Q: What does r²SCAN give for the (001) CdPt₂Ca₂ surface (No. 71) (top layer Ca, then Pt₂Cd)?
A: The surface energy γ is 0.89 J/m^2.

Q: What does r2SCAN+rVV10 with HSE06 band edges give for sodium on the mercury site in HgNa₄P₂ (No. 166) (remark: further charges may be stable)?
A: The ZPL of the conduction-band-to-defect transition (initial charge state 0) is 0.92 eV, the lattice relaxation energy for electron capture by the 0 charge state is 0.29 eV, the avg. phonon energy (e⁻ capture at q = 0) is 27 meV, the Huang–Rhys factor S (lower bound, electron capture, q = 0) is 10.8, the classical barrier for nonradiative electron capture in the 0 charge state is 0.35 eV and the emission peak energy for radiative electron capture in charge state 0 is 0.63 eV.

Task: estimate the r2SCAN+rVV10 result for the (110) Th3P4-type La₃Te₄ surface (top layer a half layer of Te, then La).
Answer: surface relaxation Δz of the outer Te atoms (relative to the slab center, outward positive) -0.01 Å

Task: estimate the r²SCAN result for hole self-trapping in AlIn₂N₃ (No. 36) (remark: no self-trapped carrier was found).
Answer: self-trapping energy 0.00 eV

Task: estimate the r²SCAN result for the (010) MgLi₂Br₄ surface (No. 65) (top layer a half layer of MgBr₂, then Br, from the bulk band edges).
Answer: ionization potential 7.28 eV

Task: estimate the r²SCAN result for the (100) surface of TiFeRhAl (F-43m) (ending in FeRh over TiAl and, on the other side, ending in TiAl over FeRh).
Answer: average surface energy 3.20 J/m^2 and average isotropic surface stress (positive = tensile) 3.1 N/m

Task: estimate the r²SCAN result for the (001) AlPtMg surface (No. 62) (top layer Mg, then Pt).
Answer: surface energy γ 1.41 J/m^2

Q: What does r2SCAN with HSE06 band edges give for a barium-site vacancy in β-Cu₄BaS₃ (in the growth limit that most favours this defect) (remark: The perfect crystal gains by a distortion that a defect or a carrier set off in another calculation, so it is probably unstable at 0 K, and these numbers are for the undistorted form)?
A: The formation energy (E_F = E_g/2) is 0.37 eV.

Q: What does r2SCAN with HSE06 band edges give for N on S's site in La3CuO2S3 (Pnma) (site 4c at 0.09 0.25 0.43)?
A: The acceptor level (0/-1) above E_v is 0.53 eV and the acceptor level (0/-1) below E_c is 1.29 eV.

Q: What does r2SCAN with HSE06 band edges give for Li on Ca's site in CaZrV2O8 (I-4m2) (in the growth that favours it most)?
A: The formation energy (E_F = E_g/2) is 1.19 eV.

Q: What does HSE06 give for phosphorus on the gallium site in chalcopyrite Ga₂AsP (No. 122)?
A: The double acceptor level (-1/-2) above E_v is 1.97 eV and the double acceptor level (-1/-2) below E_c is 0.08 eV.

Q: What does r²SCAN give for the (0001) kagome FeGe surface (top layer 2 Ge, then Fe₃Ge)?
A: The E_vac − E_F is 4.94 eV.